crystal  space group  case  functional  remark  calculated energy band gap [eV]  lab value
CdCs2F2Cl2  P4/mmm, No. 123  -  DFT-LDA  -  3.14  -
BN  Fmm2, No. 42  (010) in-plane biaxial strain of -0.75%  DFT-LDA  -  3.38  unstrained BN (phase not stated): band gap = 6.4 eV (300 K, indirect)
GeBi3SbTe7  P3m1, No. 156  ε_biax = +3% in the (0001) plane, all other strains zero  HSE06@PBE  doubtful: the step to a band edge, which was taken from another method's bands, may not hold here  0.54  -
ZnK6Se4  P6_3mc, No. 186  (0001) in-plane biaxial strain of +1.5%  HSE06@PBE  -  2.45  -
Ni2Co2As3P  Pmm2, No. 25  under 10 GPa pressure  DFT (PBEsol)  -  0.00  -
wurtzite AlP  P6_3mc, No. 186  -  HSE06 hybrid DFT  -  2.67  AlP (zincblende, F-43m): band gap = 2.45 eV (298 K, indirect)
TiWS3Se  P3m1, No. 156  under 1.5 GPa pressure  DFT-LDA  -  0.00  -
B6N5As  Cm  -  DFT-LDA  -  0.57  -